DFT results

Within PBEsol, D022 Al$_{3}$V in I4/mmm is found to have a DOS near E$_{F}$ (about ±0.4 eV) of 0.295 states/eV per atom.